Calculated properties

According to DFT-r2SCAN, CoSc7Cl12 (space group R-3) has a valence-band separation Ev1 − Ev2 of 0.00 eV.
At the r²SCAN+rVV10 level, C7H15NaO7Te (space group P21) shows a valence-band separation Ev1 − Ev2 of 0.00 eV.